Crystal, Symmetry, Case, Method, Density of states within about 0.2 eV of the Fermi level [states/eV per atom], Mean Fermi velocity [10⁵ m/s], Energy relative to the unstrained cell [meV/atom], "Mean in-plane stress, positive in tension [GPa]"
B2 RuAl, Pm-3m, "+1.6% biaxial strain in the (110) plane, other dimensions held", HISS+SOC, 0.576, 6.742, 10.86, 8.076